Calculated properties

CuAl2 (I4/mcm), free-standing 0.75 nm thick (101) film, 12 atomic layers, both faces Al-terminated and cut 0.34 Å above the next Cu layer, with 4.3 N atoms/nm² adsorbed in an ordered layer on the top face by r2SCAN meta-GGA (remark: this method missed its lab check on elements' work functions; partly reconstructed from the ideal cut) → mean work function φ (upper and lower surfaces) 4.38 eV
fluorinated α-Al2O3(0001), with 15.3 bridging F per nm², band of the symmetric Al-F stretch of F bonded to two Al (mixed with the skeletal bend at Al bonded to three F and three O; one mode per cell), 1.4 nm² cell by rev-vdW-DF2 (remark: such values missed their lab check in r2SCAN+rVV10; less sure, as it couples to atoms that were held) → harmonic frequency ω 725 cm-1
polar orthorhombic (Pca21) HfO₂ with N on 3.12% of the anion sites and compensating vacancies on 1.56% of the O sites, (111) film at +2% biaxial strain, Hf32O61N2 cell, lowest unconstrained path found for polarization reversal in 32 formula units by DFT-LDA (remark: not checked against measurements) → polarization switching barrier 35.9 meV per formula unit
dissociation of adsorbed CH₃CH(CH₃)OH into adsorbed CH₃C(CH₃)OH and H on CO-precovered Ru(0001) (9.8 CO per nm²), 1.02 nm² cell by harmonic transition-state theory on r2SCAN+rVV10//rev-vdW-DF2 (remark: the same calculation in rev-vdW-DF2 missed its lab check on clean surfaces' barriers; the barrier may be too high, as the path starts above the reactants' lowest state; the barrier may be too low, as DFT didn't follow the whole path; may be too fast, as any rise to the separated fragments isn't counted) → log10 of the forward rate coefficient in s⁻¹ at 200 °C 2.5, log10 of the forward rate coefficient in s⁻¹ at 300 °C 4.3, log10 of the forward rate coefficient in s⁻¹ at 400 °C 5.5
diamond cubic silicon (Fd-3m), Se–Sn defect pair (Se_Si–Sn_Si), charge +1, spin 1/2, about C3v symmetry, nucleus: Si with 4 Si at 2.36 Å, 5.81 Å from the atom with the most spin, mean of 6 alike by PBEsol on HSE06 geometries (remark: probably depends on the cell's size) → Voronoi atomic spin population ρ 0.007 electrons
C_N(outer) in free-standing 1L MoSi₂N₄ by dielectric-dependent range-separated hybrid r2SCAN (remark: a shallow level, mostly set by the cell's size; depends on the cell's size; such values missed their lab check) → acceptor ionization energy (0/−) 0.77 eV, charge-state transition level (0/−) under the CBM 2.08 eV, (0/-1) charge transition level relative to the vacuum level -5.26 eV
m-hafnia, Sr–W defect pair (Sr_Hf–W_Hf), charge -2, spin 1, about C1 symmetry, nucleus: Hf with 7 O at 2.04 to 2.24 Å, 3.53 Å from the atom with the most spin by PBEsol on HSE06 geometries → Voronoi atomic spin population ρ 0.006 electrons
α-quartz SiO2(10-10) with 7.6 vicinal silanols per nm², after adsorbing 6.1 HCl per nm², removal of one surface atom as SiCl4(g), 1.31 nm² cell by RPBE//r2SCAN+rVV10 (remark: not checked against measurements; an upper bound) → minimum removal energy over the sites sampled, any ligands coming from the surface 2.93 eV
4H-SiC (P63mc), Mg on Si's site next to interstitial F, on the hexagonal site of Si, net spin 0 μB at charge -1 and 1 μB at charge -2, in a metastable form at charge -1 by HISS (remark: a lower electronic state was found; one charge is never the lowest (negative U); one vibration describes it poorly; from an extrapolated curve; such values missed their lab check) → electron–phonon coupling strength (Huang–Rhys factor) in charge state -2, from the geometry of charge state -1 120
Si₂=N• dangling bond with added F near the polar-face Si₃N₄/GaN interface, 2.7 Å into the amorphous Si3N4 from interface 1, the Ga face, (0001), of GaN against Si3N4 by HSE06 hybrid DFT (remark: one site in one model; the passivant doesn't stay bonded at the defect; the defect moves or rebonds away from this site; this method missed its lab check) → isotropic part of the 14N hyperfine tensor at the atom with the largest spin, charge state -1 41.7 MHz
N diffusion along the fcc-Ir (001) Σ5 twist grain boundary by RPBE (remark: the same calculation in r2SCAN missed its lab check) → energy difference between substitutional N and the most stable state of N there 0.87 eV, interstitial nitrogen energy relative to the most stable nitrogen state there 0.00 eV
boron as an impurity at the Σ = 11 (113) symmetrical tilt boundary about [1-10] in b.c.c. tungsten, interstitial, 3.0 solute atoms per nm² by r2SCAN + Landauer transport (remark: this method missed its lab check on pure metals' clean boundaries; the functionals differ widely on the added resistance; may not be converged) → solute-induced increase in specific grain boundary resistance 0.11 fΩ m², RA 1.46 fΩ m², 1 − T̄ (T̄ = mean electron transmission probability) 55.5 %, Landauer G/A 0.3814 ×10¹⁵ S/m²
a-InGaZnO (In:Ga:Zn = 1:3:2), O atom (bonded to 1 In and 2 Ga at 1.86 to 2.24 Å), defect-free, quenched sample 8 by LAK on r2SCAN geometries (remark: such values missed their lab check; a learned potential made the glass) → ¹⁷O quadrupolar coupling constant C_Q 3.44 MHz
Si-Ge bond breaking by HF₂⁻(aq) in SiGe modeled as a SiF₃-Ge(GeH₃)₃ cluster, 3 further explicit waters, etchant at 1 mol/L, associative path by LC-ωPBE-D3(BJ)/SMD//B3LYP-D4 (remark: this method missed its lab check; no saddle was found, so a constrained structure stands in for it) → Gibbs energy of activation Δ‡G for TS1 measured from the isolated reactants (formation of the Si-F bond, 25 °C) 34.2 kJ/mol
β-silicon nitride, Al–Si defect pair (Al_Si–Si_N), on the N site with 3 Si neighbours at a mean 1.73 Å, net spin 1 μB at charge +1 and 0 μB at charge 0 by r2SCAN meta-GGA (remark: one charge is never the lowest (negative U); the pair isn't bound at some charges; such barriers missed their lab check, and real ones can be far lower) → Marcus electron-capture barrier, q = +1 2.12 eV, ΔEb for hole capture, q = 0 (classical, from potential energy curves along the configuration coordinate) 0.07 eV, Marcus barrier for hole capture in charge state 0 0.02 eV
clean AlN(10-10) surface, W atom (in C10H24N3W; bonded to 3 N, and to 3 N and Al of the surface) of reacted W(NtBu)2(NMe2)2 (split into C10H24N3W (on Al and N) and C2H6N (on Al)), coverage 0.59 per nm² by r2SCAN+rVV10 (remark: other products may be lower) → smallest bonded W–N distance 1.73 Å, distance from W to its farthest bonded N neighbor 2.19 Å, closest W–N contact distance to the surface 2.13 Å, distance from W to the farthest surface N atom bonded to it 2.69 Å, W–Al bond length to the surface 2.61 Å, vertical position with respect to the top non-H surface atom prior to adsorption 1.5 Å
single O adatom on the Ni(100) surface by RPBE → distance to the closest Ni atom at the transition state for the easiest surface hop 1.77 Å, hTS of the easiest hop (zero at the clean surface's outermost atom) 1.36 Å, Bader charge at the saddle point of the lowest-barrier hop -0.82 e, adatom local spin magnetic moment, magnitude, by Hirshfeld analysis at the saddle of the minimum-barrier hop 0.28 μB
near-interfacial V_Si center in a Si₃N₄-on-Si(001) stack, 2.5 Å into the Si from interface 1, at a site bonded to 4 Si by HSE06 hybrid DFT (remark: one site in one model; includes a wider rearrangement of the stack; the carrier is trapped on other atoms nearby; its rebonding leaves an atom further out short of a bond; not converged with the cell's size; this method missed its lab check; includes rebonding) → vertical charge transition level above the Si VBM (charge -1 → -2) 1.46 eV, Franck-Condon shift in the final state of the -1 → -2 charge transition 0.46 eV, vertical charge transition level above the Si VBM (charge -2 → -1) 0.78 eV, Franck-Condon shift in the final state of the -2 → -1 charge transition 0.22 eV, configuration coordinate displacement ΔQ for the -1/-2 transition 3.2 amu^½ Å
gas-phase ion-pair formation e⁻ + Hf(NHtBu)(OMe)3 → Hf(NHtBu)(OMe)2⁺ (rearranged) + OCH3⁻ + e⁻ by ωB97M-V//ωB97X-D3(BJ) (remark: not checked against measurements) → thermochemical threshold at 0 K 9.17 eV
AlH(CH₃)₂* ⟶ Al(CH₃)₂* + H* on a 3.1 nm⁻² Cp-precovered, Al-terminated RuAl(100) surface, 1.61 nm² cell by rev-vdW-DF2 (remark: this method puts whole depositions too far uphill; an adsorbed state may be short-lived) → energy of reaction with all species adsorbed separately -0.06 eV
reaction of GeH₄ with CH₃C(O)OH to form GeH₃OC(CH₃)(O) and H₂ in the gas phase by ωB97X-D3(BJ) → entropy change from separated reactants to the transition state on the singlet potential energy surface at 298 K and 1 bar -136.7 J/(mol K), ZPE(TS) − ΣZPE(isolated reactants) for the singlet path -5.7 kJ/mol
elemental silver (Fm-3m), substitutional Na (Na_Ag) by RPBE on r2SCAN geometries (remark: not checked against measurements) → dissolution energy of Na, referenced to bulk Na -0.01 eV
rutile stannic oxide (P4₂/mnm), Cr dopant on a Sn site (Cr_Sn), neutral, 2 unpaired electrons, 1e20 defects/cm³, averaged over directions by PBEsol (partly with r2SCAN force constants) + T-matrix and Boltzmann transport (remark: the same calculation in r2SCAN missed its lab check; leaves out scattering by the defect's spin or reorientation; sensitive to a small gap between the defect's levels) → LTC at room temperature with the defect modelled solely by its mass difference ΔM 34.7 W/(m K), lattice thermal conductivity at room temperature with defect scattering from force-constant changes only 33.5 W/(m K)
SiCl₂I₂ on the Ni/Si-terminated NiSi(010) surface (b < a < c setting) by r2SCAN+rVV10//rev-vdW-DF2 (remark: the same calculation in rev-vdW-DF2 missed its lab check on binding energies) → harmonic free energy of adsorption at 10 Pa and 200 °C 0.39 eV, harmonic free energy of adsorption at 10 Pa and 300 °C 0.64 eV, harmonic free energy of adsorption at 10 Pa and 400 °C 0.90 eV
Si vacancy near the relaxed Si₀.₅Ge₀.₅(001)/SiO₂ interface, 3.3 Å into the Si0.5Ge0.5 from interface 2, at a site bonded to 2 Ge + 2 Si by HISS (remark: one site in one model; a nearby site is lower; a lower state of another sort isn't counted; includes a wider rearrangement of the stack; the same calculation in HSE06 missed its lab check) → defect effective U parameter centered on charge state 0 0.64 eV, defect effective U parameter centered on charge state -1 0.55 eV
GaAlAs₂ (space group P-4m2) in which Si replaces 3.12% of the As atoms (6.8×10²⁰ cm⁻³), ordered alloy, periodic array of neutral dopants, at the undoped r2SCAN lattice, no spin-orbit coupling by TASK on r2SCAN geometries (remark: the same calculation in HSE06 missed its lab check) → optical effective mass along c of the undoped host in the rigid-band approximation at the same hole concentration 0.475 m_e, optical mass m*_opt normal to c (undoped host, rigid bands, same hole concentration) 0.480 m_e
amorphous In-Ga-Zn oxide (In:Ga:Zn = 2:3:1), Ga atom (bonded to 5 O; 3.98 Å from the defect) at an O vacancy holding one H (charge +1; as H on metal; the missing O was bonded to 1 In, 1 Ga and 1 Zn; nearest metals In at 1.7 Å, Zn at 2.1 Å, Ga at 2.4 Å, In at 3.2 Å and In at 3.4 Å) by LAK on r2SCAN geometries (remark: such values missed their lab check; a learned potential made the glass; includes a lasting rearrangement of the glass; the sign means little, as η is near 1) → C_Q(⁷¹Ga) -19.3 MHz
fluorinated w-ZnO(10-10) (11.9 F/nm²), ligand transfer F* + SiI(CH3)3 → I* + SiF(CH3)3, which hands I to a top Zn atom (originally bonded to 4 F and 1 O), 1.34 nm² cell by ωB97M-V//r2SCAN+rVV10 (remark: r2SCAN+rVV10 missed its lab check on barriers; a higher saddle may lie on the way; the surface is metastable, as it has a lower form) → barrier height measured from the adsorbed state 0.40 eV, transition-state energy vs. reactants at infinite separation -0.37 eV, activation energy of the reverse reaction, measured from the adsorbed products 1.53 eV
ordered Hf₀.₅Zr₀.₅O₂ (Pc), Zn dopant on a Hf site (Zn_Hf), polar orthorhombic phase, Hf and Zr in alternate (001) planes, charge -1, spin 1/2, about C1 symmetry, nucleus: O with 2 Hf at 2.02 to 2.22 Å and 1 Zr at 2.17 Å, 2.59 Å from the atom with the most spin by HSE06 hybrid DFT (remark: this charge is never the stable one) → ¹⁷O HFC principal value Aii (lowest in magnitude) -1.28 MHz, intermediate-magnitude principal value of the ¹⁷O hyperfine tensor -1.53 MHz, principal component of A(¹⁷O) with the largest absolute value -39.5 MHz, core-polarisation term of the isotropic ¹⁷O HFCC 10.7 MHz
Pd atom occupying an Ti site in amorphous Ti₄₂Si₈N₅₀, mean over sites by PBEsol on r2SCAN geometries (remark: not checked against measurements; a learned potential made the glass; other atoms move most in some hops; some hops differ from the host atom's; only 2 sites gave a value; sites were chosen for an easy hop of the host's atom) → Ea(vacancy hop) − Ea(Ti self-hop), from barrier difference minus vacancy binding -0.06 eV
a-InGaZnO (In:Ga:Zn = 1:1:4), O atom (bonded to 3 In; 3.98 Å from the defect) at interstitial H (charge -1; as H on metal; nearest metals Zn at 1.6 Å, Zn at 1.7 Å, In at 2.9 Å, In at 2.9 Å and Zn at 3.0 Å) by HSE06 on r2SCAN geometries (remark: such values missed their lab check; a learned potential made the glass; usually not the lowest form at this charge) → ¹⁷O quadrupolar coupling constant C_Q 4.23 MHz
zinc-blende Si₀.₅Ge₀.₅, Pd dopant on a Si site (Pd_Si), an ordered alloy, charge -1, spin 1/2, about C1 symmetry, nucleus: Si with 4 Ge at 2.40 to 2.41 Å, 3.99 Å from the atom with the most spin, mean of 2 alike by r2SCAN on HSE06 geometries (remark: not the lowest state that a search found; the ground state is unsure; sensitive to the k-mesh) → Voronoi atomic spin population ρ 0.030 electrons